First-principles data

1. Ti(CH3)Cl3* → TiCl3* + CH3* on the Si-terminated C49-TiSi2(021) surface (a < c < b): harmonic transition-state theory on optB88-vdW//rev-vdW-DF2 (remark: the same calculation in rev-vdW-DF2 missed its lab check on barriers; DFT didn't follow the whole path) 200 °C forward rate constant, log10(k/s⁻¹) 6.3, 300 °C forward rate constant, log10(k/s⁻¹) 7.2, 400 °C forward rate constant, log10(k/s⁻¹) 7.9, log10 of the reactive uptake coefficient per gas-surface collision at T = 300 °C -4.4
2. the reaction SiCl2* → SiCl* + Cl* on Ni/Si-terminated NiSi(111): harmonic transition-state theory on rev-vdW-DF2 (remark: this method missed its lab check on barriers) 200 °C forward rate constant, log10(k/s⁻¹) 8.6, 300 °C forward rate constant, log10(k/s⁻¹) 9.2, 400 °C forward rate constant, log10(k/s⁻¹) 9.7, log10(k_rev/s⁻¹) at 300 °C, per site at unit coverages 1.9, log10 of the reactive uptake coefficient per gas-surface collision at T = 300 °C 0.0
3. reaction CO* → C* + O* on Al/Ni-terminated NiAl(110) precovered with 8.5 CO per nm², 0.94 nm² cell: harmonic transition-state theory on RPBE//rev-vdW-DF2 (remark: the barrier may be too high, as the path starts above the reactants' lowest state; the saddle has no imaginary mode on a rigid slab; the surface itself rearranges; the saddle is mainly another motion than the bond's breaking; the reactant is unbound in this method, so this means little) 200 °C forward rate constant, log10(k/s⁻¹) -9.9, 300 °C forward rate constant, log10(k/s⁻¹) -6.1, 400 °C forward rate constant, log10(k/s⁻¹) -3.5
4. C2H4* → CH2CH* + H* on Cu(111): harmonic transition-state theory on rev-vdW-DF2 (remark: this method missed its lab check on barriers) 200 °C forward rate constant, log10(k/s⁻¹) -0.5, 300 °C forward rate constant, log10(k/s⁻¹) 1.8, 400 °C forward rate constant, log10(k/s⁻¹) 3.4, log10(k_rev/s⁻¹) at 300 °C, per site at unit coverages 7.2, log10 of the reactive uptake coefficient per gas-surface collision at T = 300 °C -10.4
5. SiH2F* → SiHF* + H* on Mo(321): harmonic transition-state theory on RPBE//rev-vdW-DF2 200 °C forward rate constant, log10(k/s⁻¹) 13.0, 300 °C forward rate constant, log10(k/s⁻¹) 13.1, 400 °C forward rate constant, log10(k/s⁻¹) 13.1, log10(k_rev/s⁻¹) at 300 °C, per site at unit coverages 9.0
6. reaction Ru(dmbd)* → Ru* + dmbd* on Al-terminated RuAl(100), dmbd: 2,3-dimethylbutadiene: harmonic transition-state theory on RPBE//rev-vdW-DF2 (remark: DFT didn't follow the whole path) 200 °C forward rate constant, log10(k/s⁻¹) -3.1, 300 °C forward rate constant, log10(k/s⁻¹) -0.5, 400 °C forward rate constant, log10(k/s⁻¹) 1.3, log10(k_rev/s⁻¹) at 300 °C, per site at unit coverages 5.7
7. Rh(111): Rh(C2H4)(acac)* -> Rh(C2H4)* + acac*, acac: acetylacetonate: harmonic transition-state theory on RPBE//rev-vdW-DF2 200 °C forward rate constant, log10(k/s⁻¹) 11.9, 300 °C forward rate constant, log10(k/s⁻¹) 12.1, 400 °C forward rate constant, log10(k/s⁻¹) 12.2, log10(k_rev/s⁻¹) at 300 °C, per site at unit coverages 10.1
8. elementary step CNH* → CN* + H* on the Si-terminated (011) surface of PtSi (axes b < a < c): harmonic transition-state theory on RPBE//rev-vdW-DF2 (remark: the saddle is mainly another motion than the bond's breaking) 200 °C forward rate constant, log10(k/s⁻¹) 9.5, 300 °C forward rate constant, log10(k/s⁻¹) 10.0, 400 °C forward rate constant, log10(k/s⁻¹) 10.3, log10(k_rev/s⁻¹) at 300 °C, per site at unit coverages -0.4
9. C2H4* -> CH2CH* + H* on γ-TiAl(110) with Al termination: harmonic transition-state theory on optB88-vdW//rev-vdW-DF2 (remark: the same calculation in rev-vdW-DF2 missed its lab check on barriers) 200 °C forward rate constant, log10(k/s⁻¹) 10.3, 300 °C forward rate constant, log10(k/s⁻¹) 10.8, 400 °C forward rate constant, log10(k/s⁻¹) 11.1, log10(k_rev/s⁻¹) at 300 °C, per site at unit coverages 3.3, log10 of the reactive uptake coefficient per gas-surface collision at T = 300 °C -4.3
10. reaction TaCp(CO)4* → TaCp(CO)3* + CO* on Al-terminated Al3Ta(110) precovered with 17.2 Al per nm², 1.86 nm² cell: harmonic transition-state theory on optB88-vdW//rev-vdW-DF2 (remark: the same calculation in rev-vdW-DF2 missed its lab check on clean surfaces' barriers; may be too fast, as any rise to the separated fragments isn't counted) 200 °C forward rate constant, log10(k/s⁻¹) 5.3, 300 °C forward rate constant, log10(k/s⁻¹) 6.7, 400 °C forward rate constant, log10(k/s⁻¹) 7.7, log10 of the reactive uptake coefficient per gas-surface collision at T = 300 °C -6.0
11. reaction Ir(Cp)* + O* → Ir* + cyclo[CH(O)CHCHCHCH]* on Ir(111): harmonic transition-state theory on r2SCAN+rVV10//rev-vdW-DF2 (remark: the same calculation in rev-vdW-DF2 missed its lab check on barriers; the saddle is only one stage's, and another may be higher; a much lower path may exist; DFT didn't follow the whole path) log10 of the forward rate constant in site⁻¹ s⁻¹ at 200 °C and unit coverages -15.6, log10 of the forward rate constant in site⁻¹ s⁻¹ at 300 °C and unit coverages -11.0, log10 of the forward rate constant in site⁻¹ s⁻¹ at 400 °C and unit coverages -7.8, log10(k_rev/s⁻¹) at 300 °C, per site at unit coverages 0.5
12. reaction Ru(dmpd)* + O* → Ru(CH3C(CH2)CC(CH2)CH3)* + OH* on Ru(10-11), dmpd: 2,4-dimethylpentadienyl: harmonic transition-state theory on optB88-vdW//rev-vdW-DF2 (remark: the same calculation in rev-vdW-DF2 missed its lab check on barriers) log10 of the forward rate constant in site⁻¹ s⁻¹ at 200 °C and unit coverages -3.5, log10 of the forward rate constant in site⁻¹ s⁻¹ at 300 °C and unit coverages -0.5, log10 of the forward rate constant in site⁻¹ s⁻¹ at 400 °C and unit coverages 1.6, log10(k_rev/s⁻¹) at 300 °C, per site at unit coverages 3.2
13. the reaction SiI* + H* → HI* + Si* on Si-terminated hexagonal MoSi2(10-11): harmonic transition-state theory on rev-vdW-DF2 (remark: this method missed its lab check on barriers; no saddle was found on the path) log10 of the forward rate constant in site⁻¹ s⁻¹ at 200 °C and unit coverages -3.0, log10 of the forward rate constant in site⁻¹ s⁻¹ at 300 °C and unit coverages 0.1, log10 of the forward rate constant in site⁻¹ s⁻¹ at 400 °C and unit coverages 2.3, log10(k_rev/s⁻¹) at 300 °C, per site at unit coverages 10.8
14. splitting of chemisorbed CH3NCH2 into adsorbed CH3NCH and a hydrogen adatom on Si-terminated TaSi2(10-12): harmonic transition-state theory on r2SCAN+rVV10//rev-vdW-DF2 (remark: the same calculation in rev-vdW-DF2 missed its lab check on barriers) 200 °C forward rate constant, log10(k/s⁻¹) 5.1, 300 °C forward rate constant, log10(k/s⁻¹) 6.5, 400 °C forward rate constant, log10(k/s⁻¹) 7.5, log10(k_rev/s⁻¹) at 300 °C, per site at unit coverages 5.4, log10 of the reactive uptake coefficient per gas-surface collision at T = 300 °C 0.0
15. splitting of chemisorbed CH3N into adsorbed CH3 and a nitrogen adatom on Si-terminated NiSi2(111): harmonic transition-state theory on RPBE//rev-vdW-DF2 200 °C forward rate constant, log10(k/s⁻¹) -6.3, 300 °C forward rate constant, log10(k/s⁻¹) -2.7, 400 °C forward rate constant, log10(k/s⁻¹) -0.2, log10(k_rev/s⁻¹) at 300 °C, per site at unit coverages -5.9
16. reaction Ni(EtCp)* + O* → Ni(cyclo[C(CHCH3)CHCHCHCH])* + OH* on Ni(111): harmonic transition-state theory on optB88-vdW//rev-vdW-DF2 (remark: the same calculation in rev-vdW-DF2 missed its lab check on barriers; the barrier may be too low, as DFT didn't follow the whole path) log10 of the forward rate constant in site⁻¹ s⁻¹ at 200 °C and unit coverages 5.0, log10 of the forward rate constant in site⁻¹ s⁻¹ at 300 °C and unit coverages 6.4, log10 of the forward rate constant in site⁻¹ s⁻¹ at 400 °C and unit coverages 7.4, log10(k_rev/s⁻¹) at 300 °C, per site at unit coverages 8.5
17. splitting of Al(CH3)2ClF* into Al(CH3)ClF* and CH3* on the Al3Ti(110) surface with aluminum as the outermost layer: harmonic transition-state theory on optB88-vdW//rev-vdW-DF2 (remark: the same calculation in rev-vdW-DF2 missed its lab check on barriers) 200 °C forward rate constant, log10(k/s⁻¹) 1.5, 300 °C forward rate constant, log10(k/s⁻¹) 3.3, 400 °C forward rate constant, log10(k/s⁻¹) 4.5, log10(k_rev/s⁻¹) at 300 °C, per site at unit coverages 3.0
18. reaction H2* + F* → HF* + H* on Si-terminated tetragonal WSi2(112): harmonic transition-state theory on rev-vdW-DF2 (remark: this method missed its lab check on barriers) log10 of the forward rate constant in site⁻¹ s⁻¹ at 200 °C and unit coverages -8.5, log10 of the forward rate constant in site⁻¹ s⁻¹ at 300 °C and unit coverages -5.4, log10 of the forward rate constant in site⁻¹ s⁻¹ at 400 °C and unit coverages -3.3, log10(k_rev/s⁻¹) at 300 °C, per site at unit coverages 5.9
19. surface reaction AlH(CH3)2(ads) + CuCl(ads) → AlH(CH3)2Cl(ads) + Cu(ads) on Al-terminated θ-CuAl2(001): harmonic transition-state theory on optB88-vdW//rev-vdW-DF2 (remark: the same calculation in rev-vdW-DF2 missed its lab check on barriers; no saddle, as the path falls straight to the products) log10 of the forward rate constant in site⁻¹ s⁻¹ at 200 °C and unit coverages 8.2, log10 of the forward rate constant in site⁻¹ s⁻¹ at 300 °C and unit coverages 8.8, log10 of the forward rate constant in site⁻¹ s⁻¹ at 400 °C and unit coverages 9.2
20. the reaction MoO2(NH2)Cl* → MoO2(NH)Cl* + H* on Mo/N-terminated β-Mo2N(001): harmonic transition-state theory on rev-vdW-DF2 (remark: this method missed its lab check on barriers) 200 °C forward rate constant, log10(k/s⁻¹) -1.3, 300 °C forward rate constant, log10(k/s⁻¹) 1.2, 400 °C forward rate constant, log10(k/s⁻¹) 3.0
21. the reaction SiCl2F2* → SiCl2F* + F* on Si-terminated IrSi(011) (axes b < a < c): harmonic transition-state theory on rev-vdW-DF2 (remark: this method missed its lab check on barriers; further bonds break past the saddle) 200 °C forward rate constant, log10(k/s⁻¹) 3.8, 300 °C forward rate constant, log10(k/s⁻¹) 5.3, 400 °C forward rate constant, log10(k/s⁻¹) 6.3, log10(k_rev/s⁻¹) at 300 °C, per site at unit coverages -7.0, log10 of the reactive uptake coefficient per gas-surface collision at T = 300 °C -7.9
22. splitting of chemisorbed SiHF2 into adsorbed SiF2 and a hydrogen adatom on Si-terminated Mo3Si(110): harmonic transition-state theory on RPBE//rev-vdW-DF2 200 °C forward rate constant, log10(k/s⁻¹) 8.9, 300 °C forward rate constant, log10(k/s⁻¹) 9.7, 400 °C forward rate constant, log10(k/s⁻¹) 10.2, log10(k_rev/s⁻¹) at 300 °C, per site at unit coverages 12.5
23. the reaction SiCl* + H* → HCl* + Si* on Si-terminated MnP-type RhSi(011) (axes b < a < c): harmonic transition-state theory on RPBE//rev-vdW-DF2 log10 of the forward rate constant in site⁻¹ s⁻¹ at 200 °C and unit coverages -1.8, log10 of the forward rate constant in site⁻¹ s⁻¹ at 300 °C and unit coverages 0.8, log10 of the forward rate constant in site⁻¹ s⁻¹ at 400 °C and unit coverages 2.7, log10(k_rev/s⁻¹) at 300 °C, per site at unit coverages 8.8
24. Ta(NH)Cl2* → Ta(HCl)NCl* on the N-terminated ε-TaN(10-11) surface: harmonic transition-state theory on r2SCAN+rVV10//rev-vdW-DF2 (remark: the same calculation in rev-vdW-DF2 missed its lab check on barriers; only an estimate, as no saddle converged; further bonds break past the saddle) 200 °C forward rate constant, log10(k/s⁻¹) -14.4, 300 °C forward rate constant, log10(k/s⁻¹) -9.5, 400 °C forward rate constant, log10(k/s⁻¹) -6.0, decadic logarithm of the backward rate coefficient in s⁻¹ at 300 °C 11.4